DFT results

Task: estimate the PBEsol + Boltzmann transport with electron-phonon scattering result for tetragonal LaC2 (I4/mmm) (remark: the same calculation in r2SCAN missed its lab check).
Answer: phonon-limited resistivity at 295 K (along a) 17.6 μΩ cm, phonon-limited resistivity at 295 K (along c) 10.8 μΩ cm, phonon-limited resistivity at 295 K (from the conductivity's mean over directions) 14.5 μΩ cm and electron mean free path at 295 K, as ρλ over the phonon-limited resistivity 8.29 nm

Q: What does DFT (PBEsol) give for Mo (Im3̄m) (in tension along [111], other stresses relaxed) (remark: the same calculation in r2SCAN missed its lab check; in r2SCAN an instability sets in before the peak)?
A: The ideal tensile strength (first peak of the true stress) is 32.0 GPa.